Computed values

crystal, symmetry, functional, Reuss bulk modulus at 300 K by a learned potential [GPa]
monoclinic N15O3W10, Cm, "a learned potential, Reuss's bound at 300 K, on a structure that the potential relaxed and DFT didn't", 261.1
rhombohedral HfW4C5 (hafnium tungsten carbide), R-3m, "a learned potential, Reuss's bound at 300 K, on a structure that the potential relaxed and DFT didn't", 357.1